Task: estimate the DFT-r2SCAN result for a Sc3ZnO(211) slab in Pm-3m.
Answer: γ_surf 1.67 J/m²

Q: What does DFT-r2SCAN give for calcite-type ScBO3?
A: The heat of formation is -3.27 eV/atom.

Q: What does DFT-r2SCAN give for K2SrBr3Cl in Pnnm?
A: The heat of formation is -2.26 eV/atom.

Task: estimate the r2SCAN+rVV10 result for Cu2SiSe3 in Cc.
Answer: calculated band-gap energy 0.42 eV

Task: estimate the DFT-HSE06 result for BiTeI in P3m1.
Answer: calculated band-gap energy 1.72 eV
When BiTeI (P3m1) is measured, the band gap is 0.38 eV.

Task: estimate the r2SCAN+rVV10 result for ScGeTe in I4/mmm.
Answer: V/N 21.9 Å³ per atom

Q: What does DFT-PBEsol give for CaNi4Ga2 in P42/mnm (compare: mixture)?
A: The PBEsol equilibrium volume is 13.82 Å³ per atom and the energy of formation ΔEf (GGA-PBEsol) is -0.377 eV/atom.

Task: estimate the DFT-r2SCAN result for InTiAsO6 in P-31c.
Answer: density 5.68 g cm⁻³, energy relative to competing phases 29 meV atom⁻¹ and cohesive energy 5.14 eV/atom

Q: What does r2SCAN+rVV10 give for PbGd2I2 in P-3m1?
A: The heat of formation is -1.22 eV/atom.

Task: estimate the DFT-r2SCAN result for SrNiSi in Pnma.
Answer: V/N 22.0 Å³ per atom

Q: What does DFT-r2SCAN give for FeCrF4 in C2/m?
A: The heat of formation is -2.54 eV/atom.

Q: What does r2SCAN+rVV10 give for ordered Ga0.75Al0.25Sb0.25As0.75 in P63mc?
A: The density is 5.04 g cm⁻³, the energy relative to competing phases is 40 meV atom⁻¹ and the cohesive energy is 3.49 eV/atom.